compound	symmetry	functional	result
Sr2Mg3Zn4	Cmce	r2SCAN	electric field gradient V_zz at Sr 2.03 ×10²¹ V/m²; strontium electric field gradient (EFG) asymmetry parameter 0.36; modulus of the strontium nuclear quadrupole coupling e²Qq/h 14.9 MHz; highest nuclear quadrupole resonance frequency of strontium 2.46 MHz
F₆Hg₃O₂Sn	No. 164	r2SCAN+rVV10	electric field gradient V_zz at Sn 0.66 ×10²¹ V/m²; tin electric field gradient (EFG) asymmetry parameter 0.00; electric field gradient V_zz at O -11.2 ×10²¹ V/m²; oxygen electric field gradient (EFG) asymmetry parameter 0.00; modulus of the oxygen nuclear quadrupole coupling e²Qq/h 6.96 MHz; highest nuclear quadrupole resonance frequency of oxygen 2.09 MHz
PbYZr₂	No. 63	r2SCAN	mean ε2 over 800–2500 nm (interband only, no Drude term) 34
Fe₆Ga₆Zr	No. 71	r2SCAN	Zr 4d partial density of states at the Fermi level per eV per Zr atom 0.61; Fe 3d partial density of states at the Fermi level per eV per Fe atom 0.43; Ga 4s partial density of states at the Fermi level per eV per Ga atom 0.030; Ga 4p partial density of states at the Fermi level per eV per Ga atom 0.20